With hybrid DFT (HSE06), we obtain for the yttrium-zirconium pair (Y_Hf–Zr_Hf) in monoclinic hafnium oxide (charge +1, spin 1, about C1 symmetry, nucleus: Hf with 7 O at 2.08 to 2.15 Å, 2.15 Å from the atom with the most spin) (remark: the isotropic part lacks core polarization) an isotropic ¹⁷⁷Hf hyperfine coupling a of -20.9 MHz and an axial ¹⁷⁷Hf hyperfine coupling b (A∥ = a + 2b) of -0.19 MHz.